| Compound | System | Method | Remark | Energy change from the stoichiometric interface (relative to O2 at 0 K, uncorrected) [eV per O added] |
|---|---|---|---|---|
| short-circuited TaN(111)/Hf0.5Zr0.5O2(001)/TaN(111) capacitor with a polar Pca2_1 film and Ta-terminated electrodes | 8 cation planes thick, ordered alloy, rock-salt TaN strained to fit the film, abrupt single-domain model, polarization counted from cubic fluorite, with 1 O added for each outermost cation at its top interface, polarized toward the top interface | spin-polarized r2SCAN+rVV10 on geometries relaxed without spin | not checked against measurements; an electrode reconstructed; an electrode reconstructed in the reference capacitor; includes any change in the interface's reconstruction | -4.86 |
| short-circuited Pt(111)/wurtzite AlN(0001)/Pt(111) capacitor | 8 cation planes thick, fcc Pt strained to fit the film, single domain, with 1/3 O added for each outermost cation at its top interface, polarized away from the top interface | PBEsol on r2SCAN+rVV10 geometries | not checked against measurements; an electrode reconstructed; an interface reacted; an electrode reconstructed in the reference capacitor; includes any change in the interface's reconstruction | -2.24 |